| crystal | space group | case | functional | surface energy [J/m2] |
|---|---|---|---|---|
| Be3HgTe4 | Pmn21 | (230) slab | r2SCAN+rVV10 | 0.41 |